Simulation summary

CuInCl4 in P2/m by optB88-vdW (remark: doubtful: it includes the strain energy of another functional's geometry) -> formation energy from the elements -1.03 eV atom⁻¹
PbNiCl4 in C2/m, -4.5% biaxial strain in the (100) plane by GGA-PBE -> total magnetic moment per atom 0.33 μB per atom
CaTiO2S in P3m1 by MACE-MPA-0 (machine-learned potential) -> G_VRH 38.66 GPa, Hill Young's modulus E_H 103.7 GPa, second-order elastic constant C11 137.4 GPa, second-order elastic constant C12 100.5 GPa, second-order elastic constant C13 77.58 GPa, second-order elastic constant C33 196.5 GPa
hexagonal close-packed technetium by GGA-PBE -> K_0 302 GPa; vs measured: bulk modulus 278 GPa (hcp, polycrystal, 298 K)
In4Al2P5As in Pm by GGA-PBE -> orientationally averaged effective hole mass (harmonic average) 0.371 m_e
MgGeSn4O6 in P4mm, at 6 GPa by rev-vdW-DF2 -> relative volume change -12.90 %
InFe2GaO6 in P-3m1, -1.5% biaxial strain in the (10-10) plane by GGA-PBE (remark: doubtful) -> density of states within about 0.2 eV of the Fermi energy 0.671 states/eV per atom, strain-induced change in total energy -5.431 meV/atom
In3P2As in Imm2 by PBE+D4 -> G_VRH 29.12 GPa, Hill Young's modulus E_H 75.42 GPa, Hill-averaged Poisson ratio 0.295, calculated Vickers hardness (empirical relation) 4.397 GPa, longitudinal sound velocity v_l (polycrystalline) 4.484 km s⁻¹
ordered TiCl1.5Br1.5, 2D sheet by GGA-PBE (remark: doubtful) -> E_vac − E_VBM 5.21 eV
A15 Cr3Pt, started as Pm-3n by revTPSS -> density of states within about 0.2 eV of the Fermi energy 1.460 states/eV per atom, relative energy vs. the P63/mmc polymorph -9.23 meV/atom
GeSi6C7 in R3m, +1% uniaxial strain along [11-20] by GFN1-xTB (tight binding) -> orientationally averaged effective hole mass (harmonic average) 0.924 m_e
PtNiGeSi in Pm, +1% biaxial strain in the (100) plane by GGA-PBEsol -> longest Ge–X distance (X = first-shell neighbor) 2.881 Å, out-of-plane strain normal to (100) -0.908 %
LiVO2 in R-3m by GGA-PBEsol -> mean atomic volume 8.2 Å³/atom
MgCuP in Pnma, -1% biaxial strain in the (100) plane by GGA-PBEsol (remark: without LO-TO splitting) -> top zone-centre optical mode 348 cm⁻¹
silver tantalate (AgTaO3) in Pm-3m, on the lattice of KTaO3 by GGA-PBE -> softest optical mode frequency at q = 0 (negative if unstable) -93.80 cm⁻¹, average high-frequency dielectric constant 6.648, mean long-wavelength refractive index 2.578, optical birefringence (extraordinary minus ordinary) 0.000
ZrTa in R-3m by LDA -> mean atomic volume 19.3 Å³/atom